Calculated properties

Task: estimate the r2SCAN + SOC result for AgNbTeO₆ (space group P3̄1c) (remark: The undoped crystal's own electrons and holes change the coefficient by 10 μV/K or more up to 10¹⁸ per cm³ at 600 K and up to 10¹⁹ at 900 K, and the second set's often at heavier doping and lower temperature too. Those values, of which some even have their sign reversed, hang on the gap, and on giving electrons and holes the same relaxation time. r2SCAN usually makes a gap too narrow. HSE06 gives these bands a gap of 1.99 eV).
Answer: intrinsic electrical conductivity divided by the relaxation time at 600 K 0.0034 ×10¹⁸ per Ω m s and intrinsic electrical conductivity divided by the relaxation time at 900 K 0.094 ×10¹⁸ per Ω m s